1. TiReSi (space group P$\bar{6}$2m): DFT-r2SCAN V/N 14.3 A^3/atom
2. Ta$_{5}$Os$_{2}$Ir$_{4}$Ge$_{5}$ (space group I$\bar{4}$): DFT-PBE V/N 17.5 A^3/atom
3. Tl$_{2}$Cd$_{3}$Te$_{4}$ (space group I$\bar{4}$2d): r²SCAN+rVV10 V/N 32.5 A^3/atom
4. Pt$_{2}$CuAl (space group Pmmn): DFT-r2SCAN V/N 13.8 A^3/atom
5. RbCo$_{4}$O$_{8}$ (space group I4/m): DFT-r2SCAN V/N 9.9 A^3/atom
6. Cr$_{2}$O$_{3}$(AsO$_{4}$) (space group P1): r²SCAN+U V/N 12.6 A^3/atom
7. Ba$_{4}$Co$_{2}$Sc$_{2}$O$_{11}$ (space group R$\bar{3}$m): r²SCAN+U V/N 15.2 A^3/atom
8. RbMn$_{4}$AsSe$_{3}$ (space group I4mm): r²SCAN+rVV10 V/N 23.8 A^3/atom